DFT results

| Compound | System | Method | Mean Ru–I bond distance [angstrom] | Average ruthenium–water bond length [angstrom] | Number of H-bonds donated by the solute to the outer waters | Number of hydrogen bonds donated to the solute by outer-shell water molecules |
|---|---|---|---|---|---|---|
| aqueous [RuI2(H2O)4]⁺ | octahedral, doublet | B3LYP-D4/C-PCM with 12 explicit outer waters | 2.775 | 2.040 | 7 | 1 |